Computed values

At the HSE06 level, zinc-blende InP shows a distance from In to P (the 4 nearest P) of 2.56 Å and a stretching force constant between In and P (the 4 nearest P) of 5.8 eV/Å².